Calculated properties

1. KLaTi₂O₆ [P4/mmm]: DFT (PBEsol) V/N 11.8 Å³ per atom